Simulation summary

## melt-quenched amorphous Al0.51Ca0.27Ba0.22O0.5N0.5
r²SCAN+rVV10 results
remark: a learned potential made the glass
density: 3.779 g cm⁻³
elastic modulus (E): 87.3 GPa
mean cationic coordination number ⟨CN⟩: 4.79
average distance between bonded atoms: 2.287 Å
E_form: -2.15 eV per atom

## melt-quenched amorphous TiO2–HfO2–SrO–Ta2O5 (50.8 mol% TiO2, 32.1 mol% HfO2, 13.5 mol% SrO, 3.6 mol% Ta2O5)
DFT-r2SCAN results
remark: a learned potential made the glass
total dielectric constant (electronic + ionic): 21.0

## melt-quenched amorphous ZrO2–SrO (61 mol% ZrO2, 39 mol% SrO)
DFT-r2SCAN results
remark: a learned potential made the glass
total dielectric constant (electronic + ionic): 19.5

## amorphous Si57Mg29Al14 oxide
DFT-HSE06 results
remark: a learned potential made the glass
computed energy gap including band tails: 5.45 eV

## amorphous Fe67Y20B13
DFT-r2SCAN results
remark: a learned potential made the glass
density: 6.343 g cm⁻³
⟨CN⟩: 11.7
average distance between bonded atoms: 2.708 Å
E_form: 0.0706 eV per atom

## melt-quenched amorphous Ge44Te24Se18S14 (at.%)
r²SCAN+rVV10 results
remark: a learned potential made the glass
density: 4.739 g cm⁻³
elastic modulus (E): 25.6 GPa
⟨CN⟩: 2.86
average distance between bonded atoms: 2.528 Å
E_form: -0.0733 eV per atom

## melt-quenched amorphous HfO2–TiO2–La2O3 (88.2 mol% HfO2, 9.2 mol% TiO2, 2.6 mol% La2O3)
r²SCAN+rVV10 results
remark: a learned potential made the glass
density: 8.934 g cm⁻³
elastic modulus (E): 143 GPa
mean cationic coordination number ⟨CN⟩: 6.51
average distance between bonded atoms: 2.126 Å
E_form: -3.70 eV per atom

## melt-quenched amorphous Ge44As8Te24Se24 (at.%)
r²SCAN with HSE06's shift results
remark: a learned potential made the glass
optical constant n at 1550 nm: 4.053

## melt-quenched amorphous SiO2–Sc2O3–Al2O3–TiO2 (49.3 mol% SiO2, 19.2 mol% Sc2O3, 17.8 mol% Al2O3, 13.7 mol% TiO2)
DFT-r2SCAN results
remark: a learned potential made the glass
E_form: -3.192 eV per atom

## melt-quenched amorphous HfO2–Y2O3–Al2O3 (68.4 mol% HfO2, 22.4 mol% Y2O3, 9.2 mol% Al2O3)
DFT-r2SCAN results
remark: a learned potential made the glass
total dielectric constant (electronic + ionic): 19.0

## amorphous Si6As5Se79Te10
r²SCAN with HSE06's shift results
remark: a learned potential made the glass
optical constant n at 1550 nm: 2.818

## melt-quenched amorphous Sn12Ge34Se54 (at.%)
r²SCAN+rVV10 results
remark: a learned potential made the glass
density: 4.932 g cm⁻³
elastic modulus (E): 25.1 GPa
⟨CN⟩: 2.91
average distance between bonded atoms: 2.550 Å
E_form: -0.213 eV per atom

## melt-quenched amorphous Hf0.82Al0.1Mg0.08O1.48N0.26
r²SCAN with HSE06's shift results
remark: a learned potential made the glass
computed Tauc gap energy E_T: 4.31 eV
optical constant n at 633 nm: 2.161

## melt-quenched amorphous ZnO–TiO2–TeO2 (22 mol% ZnO, 5 mol% TiO2, 73 mol% TeO2)
DFT-r2SCAN results
remark: a learned potential made the glass
total dielectric constant (electronic + ionic): 21.1

## melt-quenched amorphous ZrO2–La2O3–Al2O3 (63 mol% ZrO2, 19.2 mol% La2O3, 17.8 mol% Al2O3)
r²SCAN+rVV10 results
remark: a learned potential made the glass
density: 5.272 g cm⁻³
elastic modulus (E): 117 GPa
mean cationic coordination number ⟨CN⟩: 6.14
average distance between bonded atoms: 2.201 Å
E_form: -3.59 eV per atom

## melt-quenched amorphous Ge16As24Te60 (at.%)
DFT-HSE06 results
remark: a learned potential made the glass
computed E_g excluding tail states: 1.34 eV